LDA gives Pb3CdS4 (space group R-3m, no. 166) (+3% (0001) biaxial strain, out-of-plane dimension fixed) a m_h* (harmonic average over directions) of 0.248 m_e, an elastic strain energy of 19.40 meV/atom and a mean in-plane normal stress in the tension-positive convention of 4.189 GPa.
HSE predicts that Mg3Hg3Zn2Se8 (space group Cmm2, no. 35) has a calculated lowest direct band-gap energy E_dir of 1.581 eV.
Stillinger-Weber (force field) gives Zn2SeTe (space group R3m, no. 160) ((0001) biaxial strain, ε = +0.5%) a min. optical phonon freq. at Γ (imag. as negative) of 76.13 cm-1.
GGA-PBEsol predicts that Mn3Co6Ga2Ge (space group P-3m1, no. 164) has an a of 3.987 Å, a unit-cell edge length c of 9.765 Å, a volumetric mass density of 9.024 g/cm3 and an average nearest-neighbour interatomic distance of 2.425 Å.
GGA-PBEsol predicts that RuCoNiSi6 (space group P3m1, no. 156) (+2.25% shear, axes [0001] and [1-100]) has a calculated band gap of 0.00 eV.
PET-OMat-S (machine-learned potential) gives GeSi7C8 (space group R3m, no. 160) ((0001) biaxial strain, ε = -0.8%) a cell volume per atom of 10.5 Å^3/atom.
rev-vdW-DF2 predicts that Ta2CN (space group P3m1, no. 156) (-3% (0001) biaxial strain, out-of-plane dimension fixed) has a N(E) within ~0.2 eV of E_F of 0.533 states/eV per atom and an avg. Fermi velocity v_F of 3.861 10⁵ m/s.
GGA-PBE predicts that VNbN2 (space group P3m1, no. 156) (at 6 GPa) has a cell volume per atom of 11.7 Å^3/atom.
PBE+U predicts that DyGd2Au2Ga9 (space group C2/m, no. 12) has an a of 11.15 Å, a b lattice parameter of 12.43 Å, a unit-cell edge length c of 4.270 Å and an interaxial angle β in the conventional cell of 112.1 °.
GGA-PBE gives SrAl2HfO6 (space group P4/mmm, no. 123) a formation energy from the elements of -2.98 eV atom⁻¹.
GGA-PBE predicts that Sc2CO (space group P3m1) (on the lattice of Ga2CO) has an average nearest-neighbour interatomic distance of 2.002 Å and an average distance from the Sc site to its 4 nearest neighbors of 2.027 Å.
MACE-MPA-0 (machine-learned potential) gives PdTi3Ge2Si2 (space group Pm) a formation energy from the elements of -0.41 eV atom⁻¹.